{"formula": "clean W(110)", "case": "reaction Hf(NMe2)4 → Hf(NMe2)3* + NMe2* (Hf(NMe2)4 = tetrakis(dimethylamido)hafnium) at a full inhibitor layer of diethyl disulfide (bound by Et2S2 → 2 C2H5S*; 2.7 per nm²), less one molecule per cell,, surface cell area 1.48 nm²", "xc": "optB88-vdW//r²SCAN+rVV10", "remark": "not checked against measurements; an unconfirmed saddle; the inhibitors move aside, over an unknown barrier; the reference layer relaxed to a lower form", "ΔE‡ relative to the separated reactants [eV]": -0.41, "activation energy Ea referenced to the adsorbed state [eV]": 0.73, "ΔETS = ETS(with inhibitor) − ETS(without inhibitor), best site on each surface [eV]": 2.56}